compound	case	theory	remark	C 1s binding energy (referenced to the vacuum level of the adsorbate-free surface, calibrated to one measured line) [eV]
α-cristobalite SiO2(101) surface with 2.4 OSi(CH3)3 and 2.4 OH groups per nm²	C atom (in C4F6; bonded to 2 F and C, and to C of the surface) of reacted hexafluorobutadiene (turned into C5H3F6 (with CH3 from the slab, on Si)), at a coverage of 0.61/nm²	r2SCAN ΔSCF on r2SCAN+rVV10 geometries	its lab check passed, but had no case like this; one of several forms of this termination; other products may be lower	294.45